First-principles data

barium lanthanum titanium oxide Ba2LaTi2O7 (space group I4/mmm, #139), neutral O vacancy defect (site 3 of 3), 24-atom cell by HSE06 hybrid DFT → DOS near E_F (about ±0.4 eV) 0.216 states/eV per atom
Y-Pd-Zn compound Y3PdZn2 (space group P4/mmm, #123), neutral Pd vacancy defect, 24-atom cell, from the pure elements by r2SCAN meta-GGA → ΔE_f 2.39 eV
GaAgSeSO8 (space group Cm, #8) by HSE06 hybrid DFT → enthalpy of formation -1.15 eV atom⁻¹
Rb-Au-Sn compound Rb3AuSn4 (space group Pmmn, #59), (100) slab, 17.7 Å film by DFT-LDA → CBM depth below vacuum 2.65 eV
barium bismuth oxide Ba3BiO (space group R-3m, #166) by r2SCAN meta-GGA → DOS near E_F (about ±0.4 eV) 0.537 states/eV per atom
titanium iridium oxide Ti3IrO (space group Cmcm, #63) by EV93 → DOS near E_F (about ±0.4 eV) 0.673 states/eV per atom
Cu-Al compound CuAl5 (space group P4/mmm, #123), (101) slab, 10.9 Å film by HISS (remark: doubtful) → DOS near E_F (about ±0.2 eV) 0.360 states/eV per atom
Mg-Pd-Al compound Mg3Pd4Al2 (space group P-3m1, #164), neutral Mg-on-Al antisite defect, 36-atom cell, from the pure elements by AM05 (remark: doubtful: it includes the strain energy of another functional's geometry) → ΔE_f 0.45 eV
Au-Zn-Ga compound AuZn2Ga (space group P4/mmm, #123), (110) slab, 12.3 Å film by r2SCAN meta-GGA → average nearest-neighbor distance ⟨d_NN⟩ 2.578 angstrom, geometric slab thickness excluding atomic radii 10.16 angstrom, minimum nearest-neighbour distance 2.547 angstrom
Y-In-Ga compound Y6In5Ga (space group C2/m, #12) by DFT (PBEsol) → DOS near E_F (about ±0.4 eV) 0.567 states/eV per atom
Sc2TiZnN (space group P2/m), Al substituting for Zn, 1 in 6 by WC (remark: doubtful: it includes the strain energy of another functional's geometry) → substitutional energy -0.55 eV
Ba-Zn-In compound Ba2ZnIn (space group Fm-3m, #225), (110) slab, 11.6 Å film by DFT (PBEsol) → surface energy 0.47 J/m2
TiMoN (space group I41md), (110) surface, 4.4 Å film by SevenNet-0 (machine-learned potential) → surface energy 2.06 J/m2
Sn3ZnO4 (space group Amm2), sheet, 2 layers by DFT-LDA (remark: doubtful) → E_vac − E_VBM 4.65 eV
Sn4Si4CGe7 (space group Pm, #6), neutral Sn vacancy defect (site 2 of 4), 32-atom cell by DFT (PBEsol) → average outward breathing displacement of the defect's nearest neighbours -0.067 angstrom, largest atomic shift in the host crystal 0.547 angstrom
Y-Al-Sn compound YAl4Sn (space group F-43m, #216) by r2SCAN meta-GGA → DOS near E_F (about ±0.4 eV) 0.541 states/eV per atom
Ba-Pt-Zn compound BaPtZn (space group P-6m2, #187), (11-20) slab, 17.5 Å film by r2SCAN+SOC → work function 2.77 eV
2H-SiC, Au-for-Si substitution, 1 in 36 by r2SCAN meta-GGA → theoretical widest band gap in the vicinity of the Fermi level 1.173 eV, theoretical HOMO-LUMO energy gap ΔE_HL 0.000 eV; vs expt.: undoped SiC (2H, P63mc): band gap 3.3 eV (298 K, indirect, approximate)
strontium palladium antimonide SrPd2Sb2 (space group P4/nmm, #129), (100) slab, 13.9 Å film by DFT-LDA → DOS near E_F (about ±0.2 eV) 0.482 states/eV per atom
Zr-Ni-Ag compound ZrNi4Ag (space group F-43m, #216), neutral Ag vacancy defect, 24-atom cell by DFT (PBEsol) → DOS near E_F (about ±0.4 eV) 0.805 states/eV per atom
rubidium silver selenide RbAg3Se2 (space group P-3m1, #164), Cl-for-Se substitution, 1 in 12 by DFT-LDA (remark: doubtful: it includes the strain energy of another functional's geometry) → substitutional energy 0.51 eV
lanthanum tin germanide La2SnGe2 (space group P4/mbm, #127), neutral Sn vacancy defect, 30-atom cell, from the pure elements by DFT (PBEsol) → ΔE_f 1.41 eV
KCsCl2F2 (space group I4mm, #107), Ba-for-Cs substitution, 1 in 5 by BEEF-vdW (remark: doubtful: it includes the strain energy of another functional's geometry) → substitutional energy -3.69 eV
zinc vanadium oxide ZnV2O6 (space group Amm2, #38), (110) slab, 7.4 Å film by HISS → E_vac − E_VBM 9.54 eV
copper germanide CuGe (space group P6_3/mmc, #194) by r2SCAN meta-GGA → a-axis lattice constant 3.795 angstrom, lattice parameter c 4.893 angstrom
gold copper germanide Au4Cu4Ge (space group I4/mmm, #139), Ga-for-Au substitution, 1 in 12 by optB88-vdW → DOS near E_F (about ±0.4 eV) 0.321 states/eV per atom
hafnium titanium carbide Hf7TiC8 (space group P4/mmm, #123), neutral C vacancy defect (site 2 of 4), 32-atom cell by r2SCAN meta-GGA → DOS near E_F (about ±0.4 eV) 0.170 states/eV per atom
W2Si10C11N (space group P1) by r2SCAN meta-GGA → DOS near E_F (about ±0.4 eV) 0.395 states/eV per atom
zirconium vanadium antimonide Zr6VSb2 (space group P-62m, #189) by MACE-MPA-0 (machine-learned potential) → enthalpy of formation -0.45 eV atom⁻¹
1T-SiTe2 (space group P-3m1) by r2SCAN+rVV10 → DOS near E_F (about ±0.4 eV) 0.376 states/eV per atom
Hf6CN5 (space group Cmmm), (010) surface, 20.4 Å film by WC → theoretical band gap 0.00 eV
TaNi3 (space group P63/mmc), neutral Ta-on-Ni antisite, 24-atom cell by r2SCAN+rVV10 → DOS near E_F (about ±0.4 eV) 0.577 states/eV per atom